| Compound | Space group | Case | Theory | Remark | Result |
|---|---|---|---|---|---|
| sinoite (Si2ON2) | - | zinc at an interstitial site | HSE06 | - | d_NN(Zn–N) at q = +2 2.18 Å; d_NN(Zn–O) at q = +1 2.40 Å; d_NN(Zn–O) at q = 0 2.54 Å; d_NN(Zn–O) at q = -2 2.50 Å |
| amorphous indium gallium zinc oxide with an atomic ratio of In:Ga:Zn = 5:1:6 | - | In atom (bonded to 6 O; to 5 O without the defect; 3.69 Å from the defect) at an O vacancy holding one H (charge -1; as H on metal; the missing O was bonded to 1 In, 1 Ga and 1 Zn; nearest metals In at 1.7 Å, In at 2.0 Å, In at 2.3 Å, Zn at 2.3 Å and Zn at 3.7 Å) | LAK on r2SCAN geometries | such values missed their lab check, which had only other elements; a learned potential made the glass; the structure isn't a minimum in HSE06; metals trap two of the electrons, and in HSE06 such forms are almost never as stable as charge +1 | ¹¹⁵In quadrupolar coupling constant C_Q -141 MHz |
| AlN(10-10) surface with every top-layer Al capped by one NH2 and every top-layer N capped by one H | - | reaction N-H* + Sn(NMe2)4 → N-Sn(NMe2)3* + HNMe2 (first ligand exchange), 0.93 nm² cell | rev-vdW-DF2//r2SCAN+rVV10 | not checked against measurements | precursor-state adsorption energy before reaction (negative = bound) -0.73 eV; reaction energy after desorption of the gaseous product, relative to the separated reactants -0.32 eV; energy of the separated products relative to the separated reactants, at the best site found -0.60 eV; energy of the adsorbed products relative to the separated reactants, before desorption -0.25 eV; E_des of the gaseous product -0.06 eV |
| ordered Hf0.5Zr0.5O2 | No. 7 | hydrogen–tantalum complex (H_i–Ta_Hf), polar orthorhombic phase, Hf and Zr in alternate (001) planes, charge -2, C1 symmetry | HSE06 at r2SCAN's lattice | - | bond length r(H–Ta) in the defect centre 1.794 Å |
| free pair of neutral helium and osmium atoms | - | lowest electronic state found, relative to the separate atoms | scalar-relativistic LDA | not checked against measurements; lacks spin-orbit coupling, which matters here | interaction potential at an internuclear distance of 2 Å 0.330 eV; interaction potential at an internuclear distance of 2.2 Å 0.191 eV; interaction potential at an internuclear distance of 2.4 Å 0.104 eV; interaction potential at an internuclear distance of 2.6 Å 0.048 eV; interaction potential at an internuclear distance of 2.8 Å 0.014 eV; interaction potential at an internuclear distance of 3 Å -0.004 eV |
| aqueous [Cu(C2H3O2)(OH)]⁻ | - | linear, singlet, ligand bound by 1 carboxyl O; ligand, in any protonation state: acetate | ωB97M-V/SMD//B3LYP-D4 with no outer waters | - | IAO net charge q(Cu) 0.66 e; intrinsic atomic orbital charge on the acetate ligand -0.84 e; IAO charge on the hydroxide ligand -0.82 e; most positive H atomic charge (IAO) 0.368 e |
| wurtzite GaN with 4.17% Zn and 2.08% Nb on the cation sublattice | - | stress-free, one quasi-random Ga45Zn2NbN48 cell, single domain | HSE06 | the same calculation in r2SCAN+rVV10 missed its lab check | piezoelectric modulus d33 2.8 pm/V; piezoelectric modulus d31 -1.4 pm/V; piezoelectric modulus d15 -2.9 pm/V; d33,f (clamped film, along c) 2.08 pm/V |
| fluorinated bixbyite In2O3(111) slab with 3.4 bridge-site F atoms per nm² of surface | - | surface O atom (bonded to 4 In; 1.8 Å below the surface's top heavy atom; one of 9 alike) | r2SCAN+rVV10 | - | O-In bond length (min) 2.07 Å; distance from O to its farthest bonded In neighbor 2.37 Å |